Task: estimate the PBEsol result for InGaAlSb3 in Cc.
Answer: bulk modulus 49 GPa

Task: estimate the r2SCAN+SOC result for Ru₂YLuSi₂ in P4mm, no. 99.
Answer: formation energy -0.89 eV per atom

Task: estimate the LDA result for CsRbK2OI2 in I4mm.
Answer: mean electron effective mass 0.31 electron masses

Q: What does PBEsol give for Al₂GaZr in I4/mmm, no. 139 (at 10 GPa)?
A: The theoretical band gap is 0.00 eV.

Q: What does HSE06 give for WMo₃O₁₂ in P1, no. 1 (+1.5% biaxial strain in the (001) plane)?
A: The theoretical band gap is 2.76 eV.

Q: What does HSE06 give for SnNi₅ in Cmmm, no. 65 (remark: without LO-TO splitting)?
A: The highest zone-center phonon frequency is 262 cm⁻¹.

Task: estimate the PBEsol result for AgNaF₆ in R3̄, no. 148 (-1% uniaxial strain along [1-100]).
Answer: theoretical smallest direct gap 1.674 eV

Task: estimate the PET-OMat-S (machine-learned potential) result for V₂HfN in P4/nmm, no. 129.
Answer: formation energy -0.91 eV per atom